DFT results

formula & symmetry & case & theory & result \\
\hline
SnCuO2 & P4mm & Sb substituting for Cu, 1 in 8 & rVV10 & lattice parameter a 3.875 Å; length of lattice vector c 4.409 Å; avg. dopant–NN distance (4 neighbors) 2.154 Å; change in average atomic volume 2.380 % \\
indium gallium nitride (InGaN₂) & P3m1 & P substitutional on N (next to 1 Ga and 3 In), substituted fraction x = 1/18 & DFT-PBE & lattice parameter a 3.426 Å; length of lattice vector c 5.632 Å; avg. dopant–NN distance (4 neighbors) 2.351 Å; change in average atomic volume 3.404 % \\
6H-zinc(II) sulfide & - & Ga substitutional on Zn (site 1 of 3), 16.7% Ga doping & DFT-PBEsol & lattice parameter a 3.807 Å; length of lattice vector c 19.09 Å; avg. dopant–NN distance (4 neighbors) 2.461 Å; change in average atomic volume 3.792 % \\
ZrHfCN & P3m1 & - & DFT-PBE & lattice parameter a 3.216 Å; length of lattice vector c 5.538 Å; density ρ 9.903 g cm⁻³; average distance from each atom to its closest neighbor 2.303 Å; minimum atomic pair distance r_min 2.297 Å \\